{"compound": "GaTaO4", "space_group": "Pnc2, orthorhombic", "method": "DFT-HSE06", "theoretical min. direct gap [eV]": 5.27}
{"compound": "RbLuS2", "space_group": "P63/mmc, hexagonal", "method": "DFT-HSE06", "theoretical min. direct gap [eV]": 4.15}
{"compound": "Li5Lu5Mg2O12", "space_group": "P42/nmc, tetragonal", "method": "r²SCANh", "theoretical min. direct gap [eV]": 5.55, "ρ_calc [g cm⁻³]": 7.03, "energy relative to competing phases [meV atom⁻¹]": 32}
{"compound": "PbF2", "space_group": "P4/nmm", "method": "DFT-HSE06", "theoretical min. direct gap [eV]": 5.30, "lab value": "PbF2 (CaF2 type, Fm-3m): band gap = 5.0 eV (approximate)"}
{"compound": "Na2LuAuCl6", "space_group": "P21/c, monoclinic", "method": "DFT-HSE06", "theoretical min. direct gap [eV]": 5.12}
{"compound": "HgAu2S2", "space_group": "C2/c, monoclinic", "method": "DFT-HSE06", "theoretical min. direct gap [eV]": 1.43}
{"compound": "SrVF6", "space_group": "R-3, rhombohedral", "method": "r²SCAN+rVV10", "theoretical min. direct gap [eV]": 0.81}
{"compound": "WTeSe", "space_group": "Cm, monoclinic", "method": "DFT-HSE06", "theoretical min. direct gap [eV]": 1.62}
{"compound": "Rb3Cd2F7", "space_group": "I4/mmm, tetragonal", "method": "DFT-HSE06", "theoretical min. direct gap [eV]": 6.80}
{"compound": "CoSc2RuO6", "space_group": "R3, rhombohedral", "method": "r²SCAN+U", "theoretical min. direct gap [eV]": 0.61}
{"compound": "La2InSe4Cl", "space_group": "Pbam, orthorhombic", "method": "DFT-HSE06", "theoretical min. direct gap [eV]": 1.72}
{"compound": "Pb3HgBr6", "space_group": "P21/m", "method": "DFT-HSE06", "theoretical min. direct gap [eV]": 2.42}
{"compound": "Li5GaS4", "space_group": "P21/m, monoclinic", "method": "DFT-HSE06", "theoretical min. direct gap [eV]": 4.18}
{"compound": "Ba2AlUO6", "space_group": "Fm-3m", "method": "r²SCAN+U", "theoretical min. direct gap [eV]": 2.87}
{"compound": "LiScS2", "space_group": "P-3m1, trigonal", "method": "DFT-r2SCAN", "theoretical min. direct gap [eV]": 2.75}
{"compound": "Na4SiS4", "space_group": "P-421c, tetragonal", "method": "DFT-HSE06", "theoretical min. direct gap [eV]": 3.98}